DFT results

bare, unpassivated (001) surface of the C54 polymorph of TiSi2, surface Ti atom (bonded to 7 Si, and to N of the adsorbate; 0.2 Å above the adsorbate-free surface's top heavy atom) beside intact adsorbed SiMe3(NMe2), θ = 0.64 nm⁻² by r2SCAN+rVV10 (remark: the thin slab distorts; the surface is metastable, as it has a lower form; a bond of the surface opens) => shortest bond length Ti-Si 2.60 Å, longest bond length Ti-Si 2.96 Å, bond length Ti-N (to the adsorbate) 2.40 Å